* orthorhombic Rb2HgTe2 (Ibam, #72): r2SCAN+rVV10 valence-band separation E_v1 − E_v2 0.01 eV
* orthorhombic lanthanum tungsten nitride (Pmc21, #26): r2SCAN valence-band separation E_v1 − E_v2 0.27 eV
* hexagonal cadmium(II) selenide (P63/m, #176): r2SCAN+rVV10 valence-band separation E_v1 − E_v2 0.12 eV
* tetragonal CuMg2GaS4 (I-42m, #121): r2SCAN valence-band separation E_v1 − E_v2 0.00 eV